{"compound": "bilayer of BiTeI (Te-Bi-I from the bottom) on BiTeI (I-Bi-Te from the bottom) in AcB AcB stacking", "system": "sites lettered from the bottom, anions in capitals", "method": "HSE06-D3(BJ) on r²SCAN+rVV10 geometries", "remark": "not checked against measurements; sensitive to the layer spacing, which this method didn't relax", "energy relative to AcB CbA stacking [meV per unit cell]": -52.61}